1. Cl on O's site in amorphous InGaZnO4 of low density (5.53 g/cm³), mean over sites: DD-PBE0 (remark: a learned potential made the glass; not checked against measurements; a lower hop is often missed; one hop doesn't show how mobile it is; the sites that gave a value needn't be typical) lowest single-hop barrier (charge +1, Cl moves to another place) 0.99 eV